Simulation summary

1. interstitial In near the interface of amorphous SiO2 on amorphous InGaZnO4 (model 2), 3.7 Å into the amorphous SiO2 from interface 2, bonded to 4 O at charge +3, bonded to 1 O at charge +1: HSE06 (remark: one site in one model; this method missed its lab check) isotropic In-115 hyperfine coupling of the atom with the most spin (charge state +2) 12059.3 MHz
2. defect complex V_O + 2 H near the heterointerface of an amorphous HfO2 film on amorphous InGaZnO4, in the amorphous InGaZnO4, 2.0 Å away from interface 2: HSE06 (remark: one site in one model; the passivant doesn't stay bonded at the defect; this method missed its lab check) isotropic In-115 hyperfine coupling of the atom with the most spin (charge state +3) 6132.2 MHz